DFT results

| compound | space group | system | theory | remark | result |
|---|---|---|---|---|---|
| yttrium aluminum carbide Y3AlC3 | Pmma, no. 51 | r²SCAN geometry, b < a < c setting | r2SCAN + SOC | without dispersion, so weakly bound layers or chains may lie too far apart | average Fermi velocity 5.27 ×10⁵ m/s |
| gas-phase reaction Ru3(CO)12 → Ru3(CO)11 + CO | - | - | a collision-limit estimate on ωB97M(2)//PBE0-D3(BJ) with Lindemann falloff | not checked against measurements; far from the other functionals | common logarithm of an upper bound to k in s⁻¹ at 300 °C, N2 bath gas at 100 Pa 2.4 |
| one H trapped in an O vacancy in amorphous InGaZnO4 | - | site-averaged | HSE | a learned potential made the glass; not checked against measurements; leaves out levels buried in the valence band, so may be too shallow; some of its traps are shallow in r2SCAN, and may ionise in a larger cell | ε_def − E_CBM (occupied Kohn-Sham level), q = -1 -0.76 eV |
| diamond cubic elemental silicon | Fd-3m, no. 227 | complex formed by iron at an interstitial site and hydrogen at an interstitial site, Cs-symmetric defect, net charge +1 | r²SCAN | - | mean bond length d_H–Si from the defect H to its 2 nearest Si atoms (64-atom host supercell, 1×1×1 k-mesh) 1.660 Å; total magnetic moment (spin contribution) 2 μ_B |
| copper dialuminide | I4/mcm, no. 140 | substrate-free layer, 0.57 nm thick, parallel to the (110) plane, [1-1-1] transport at 300 K, 5-atomic-layer slab with two Al-terminated surfaces, each cleaved 1.35 Å above the underlying Al layer, top side carrying an ordered H adlayer of 4.9 × 10¹⁴ atoms/cm² | RPBE on rescaled r2SCAN geometries | not checked against measurements | Sharvin conductance per unit width with E_F shifted by -0.2 eV 4.75 G₀/nm; Sharvin conductance per unit width with E_F shifted by -0.1 eV 5.84 G₀/nm; Sharvin conductance per unit width with E_F shifted by +0.1 eV 5.27 G₀/nm; Sharvin conductance per unit width with E_F shifted by +0.2 eV 4.26 G₀/nm |
| SiO2 model cluster Si(OH)3-OSi(OH)3 at the third transition state of its silicon–oxygen bond cleavage by H2SO4 in aqueous medium | - | 3 further explicit waters, etchant at 1 mol/L, its parts already together, associative path; at this point: Si-O breaks | ωB97M-V/SMD//B3LYP-D4 | - | Wiberg bond order (WBO) of the silicon–oxygen bond to the leaving group 0.21; intrinsic atomic orbital (IAO) charge on the Si center 1.90 e; IAO partial charge of the leaving oxygen atom -0.88 e |
| α-trisilicon tetranitride | - | carbon-for-nitrogen substitution, Wyckoff 2a site, 3-fold coordinated by Si, mean neighbour distance 1.73 Å | HSE | not checked against measurements | most positive thermodynamically stable charge state 1 e; lowest thermodynamically stable charge state -1 e |
| gaseous Ag(N2) | - | name: (dinitrogen)silver | ωB97X-D3(BJ) | - | E_ZPE 0.161 eV |
| acidic Si–O hydrolysis (cluster: Si(OH)2F-OSi(OH)3, model for: SiO2, etchant: aq. H3O⁺) | - | 3 extra explicit H2O, [etchant] = 1 M, associative pathway | DLPNO-CCSD(T)/CBS//B3LYP-D4 plus ωB97M-V/SMD solvation | this method missed its lab check; probably too high, as the hydronium must stay beside the bond | free energy of activation ΔG_act (25 °C, max. rise from reactants or any prior minimum) 91.0 kJ/mol; lg(k/s⁻¹) per bond from Eyring theory at 25 °C and c(etchant) = 1 mol/L -3.2 |
| α-aluminum(III) oxide | R-3c, no. 167 | complex formed by a carbon-for-oxygen substitution and a vacancy on the oxygen sublattice, charge +1, spin 1/2, about C1 symmetry, nucleus: Al with 4 O at 1.77 to 2.03 Å and 1 C at 1.87 Å, 1.87 Å from the atom with the most spin | r2SCAN on HSE06 geometries | the isotropic part lacks core polarization | a_iso(²⁷Al) -36.6 MHz; ²⁷Al anisotropic hyperfine constant b (A∥ = a + 2b) 2.67 MHz |
| polar orthorhombic (Pca21) HfO2 with uncompensated vacancies on 3.12% of the O sites | - | stress-free, Hf32O62 cell, single domain, axis 1 the long one and 3 along the polarization as counted from fluorite | r2SCAN+rVV10 | not checked against measurements | elastic constant C44 98 GPa; elastic constant C55 99 GPa; elastic constant C66 141 GPa |
| a-InZnO (In:Zn = 1:1) | - | In atom (with a share of the trapped electrons; neighbours O at 2.11, 2.26 and 2.28 Å; nearest metal In at 3.06 Å; 1.67 Å from the defect) at an O vacancy (charge 0; the missing O was bonded to 4 In; nearest metals In at 1.7 Å, In at 2.2 Å, In at 2.3 Å, In at 2.6 Å and Zn at 3.1 Å) | r²SCAN | a learned potential made the glass; includes a lasting rearrangement of the glass | additional s electron count in the atom's sphere compared with its defect-free value 0.20 |
| monoclinic hafnium(IV) oxide | - | complex formed by hydrogen at an interstitial site and the oxygen self-interstitial, most stable geometry for each charge state | r²SCAN | the pair may not be bound; the supercell may bias an open shell's anisotropy; not checked against measurements | P_min (q = +2, E_F at VBM), lowest principal value of the elastic dipole tensor P_ij (P > 0 for expansion) 0.8 eV; intermediate principal component of the defect elastic dipole in charge state +2, Fermi energy at the valence-band maximum, positive for a defect that expands the host 13.9 eV; largest principal elastic dipole component, q = +2, Fermi level referenced to and set at the VBM (positive sign for lattice dilation) 19.3 eV |
| HF-induced splitting of Ti(OH)3-OTi(OH)3 (TiO2 model cluster) at its Ti–O bond under aqueous conditions | - | plus 3 explicit H2O, etchant conc. 1 M, route beginning with attachment of the incoming group to the metal | B3LYP-D4/C-PCM | this method missed its lab check; the metal has fewer neighbors than in many solids, so may react far more easily than its film; the metal may hold too few waters; ωB97M-V's barriers on metals are below measured ones; forms with a further bridge, which can be much lower, were left out | increase in Gibbs energy at 25 °C across the pair of points setting the barrier in ωB97M-V 42.6 kJ/mol |
| aqueous-phase reaction of HF2⁻ with the hydrogen-terminated Si10 cage that cleaves the Si(OH)-Si bond at a corner representing the (111) surface | - | 3 extra explicit H2O, [etchant] = 1 M, associative pathway | PBE0-D3(BJ)/SMD//B3LYP-D4 | this method missed its lab check | relative Gibbs energy of the pre-reactive complex (25 °C, separated reactants as zero) 15.4 kJ/mol; free energy of the Si–F bond-forming transition state TS1 relative to the isolated reactants at 25 °C 61.2 kJ/mol; relative free energy ΔG of the adduct IM1 at 25 °C (separated reactants taken as zero) 48.6 kJ/mol; ΔG(IM2) relative to isolated reactants (bond cleaved, new group on central atom, T = 25 °C) 53.0 kJ/mol; ΔG(separated reactants → TS3) at 25 °C with 2 H transfers in TS3 76.7 kJ/mol; G(product complex) − G(separated reactants) at 25 °C -34.7 kJ/mol |
| the intermediate in the aqueous cleavage of the Si-O bond of Si(OH)3-OSO2OH (a cluster model of SiO2 in sulfuric acid) by H3PO4 | - | 3 further explicit waters, etchant at 1 mol/L, associative path; at this point: adduct | B3LYP-D4/C-PCM | - | Si-O bond distance (bond to the leaving group) 1.850 Å |
| methylated amorphous SiO2 with 2.8 Si-CH3/nm² and 1.4 OH/nm² (model of SiOCH) | - | reaction O-[C3H9Si]* + RuCpEt(CO)2 → O-Ru(C5H5)(CO)2* + [C3H9Si]Et (RuCpEt(CO)2 = dicarbonyl(cyclopentadienyl)(ethyl)ruthenium) at a full inhibitor layer of (dimethylamino)trimethylsilane (bound by SiMe3(NMe2) + H* → SiC3H9* + C2H7N; 0.7 per nm²), cell footprint 1.45 nm², gas pressure set to 10 Pa | transition-state theory on ωB97M-V//r2SCAN+rVV10 | not checked against measurements; a higher saddle may lie on the way; a spectator ligand has slipped on or left its metal; one patch of a glass that a learned potential made; the slab may have a lower form; with estimated vibrations | log10 of the forward rate constant from the adsorbed state (s⁻¹) at 250 °C -23.2 |
| Al(CH3CH(CH2)CH3)F2 fragment on the aluminum/Ni-terminated NiAl(110) surface | - | - | optB88-vdW//rev-vdW-DF2 | the same calculation in rev-vdW-DF2 missed its lab check on binding energies | harmonic ΔG_ads at 200 °C, 10 Pa -0.60 eV; harmonic ΔG_ads at 300 °C, 10 Pa -0.32 eV; harmonic ΔG_ads at 400 °C, 10 Pa -0.04 eV |
| amorphous In-Ga-Zn oxide (In:Ga:Zn = 2:2:1) | - | O atom (bonded to 3 In and 1 Ga; 2.48 Å from the defect) at interstitial H (charge -1; as H on metal; nearest metals In at 1.8 Å, In at 2.0 Å, Ga at 2.8 Å, In at 3.1 Å and Zn at 3.2 Å) | r²SCAN | not checked against measurements; a learned potential made the glass; usually not the lowest form at this charge; without the cell's charged background, about 0.2 eV higher per unit of positive charge; with the core hole its sign may differ | initial-state O 1s core-level shift (CLS) from the mean O binding energy in the defect-free film 0.83 eV; O 1s binding energy shift without final-state effects, relative to the same atom in the absence of the defect -0.09 eV |
| an isolated pair of neutral He and Ta atoms | - | lowest electronic state found, relative to the separate atoms | scalar-relativistic PBE0 | not checked against measurements; lacks spin-orbit coupling, which matters here | interaction energy at a separation of 0.6 Å 140.4 eV; interaction energy at a separation of 0.7 Å 83.83 eV; interaction energy at a separation of 0.8 Å 52.14 eV; interaction energy at a separation of 0.9 Å 33.09 eV; interaction energy at a separation of 1 Å 21.07 eV; interaction energy at a separation of 1.1 Å 13.33 eV |
| gallium monoarsenide | F-43m, no. 216 | ordered substitutional alloy with Sb occupying 1/4 of the As sites, neutral Ga4As3Sb supercell, space group P-43m, (111)[11-2] shear, all other stress components relaxed | GGA-PBEsol | not checked against measurements; earlier instabilities weren't tested | theoretical strength in shear τ_th (first local maximum of the Cauchy stress) 4.31 GPa; engineering shear strain at peak shear stress 24.5 %; change in ideal shear strength relative to the pure host -14.4 % |
| scandium monosilicide | Cmcm, no. 63 | off-center Cl on the Sc site | PBEsol + defect scattering theory | not checked against measurements | orientationally averaged specific residual resistivity (dilute limit) 49.4 μΩ cm per at.% |
| ordered Hf0.5Zr0.5O2 | Pc, no. 7 | germanium-for-hafnium substitution, polar orthorhombic phase, Hf and Zr in alternate (001) planes, charge +1, spin 1/2, about C1 symmetry, nucleus: O with 1 Ge at 1.89 Å, 1 Zr at 2.39 Å and 1 Hf at 2.60 Å, with the most spin | DD-PBE0 on HSE06 geometries | - | Fermi contact hyperfine coupling a_iso of ¹⁷O -40.0 MHz; anisotropic ¹⁷O hyperfine coupling constant b (A∥ = a + 2b) -105 MHz; ¹⁷O nuclear quadrupole coupling e²Qq/h -9.93 MHz; N↑ − N↓ in the atom's Voronoi cell 0.673 electrons |
| SiGe (F-43m) with In replacing 0.926% of the Si atoms (2.2×10²⁰ cm⁻³) | - | ordered alloy, periodically repeated neutral dopants, lattice constants fixed at the undoped r2SCAN values, no SOC | r²SCAN | not checked against measurements | v_doped/v_undoped (band velocity at the Fermi surface, supercell folding corrected) 0.95; unfolded spectral weight at the Fermi wave vector k_F 83 %; In-projected weight of the band at E_F 3.3 %; contribution of the replaced host atom to the band at the Fermi surface before doping 0.4 % |